Calculated properties

| Compound | Symmetry | Theory | Result |
|---|---|---|---|
| RuNiCu8Al2 | P3m1 | vdW-DF-cx | electronic density of states near the Fermi level (within about 0.4 eV) 0.562 states/eV per atom |
| cubic Pd₄MgAl₃ | Im3̄m, #229 | PET-OMAD-S (machine-learned potential) | bulk modulus 141 GPa |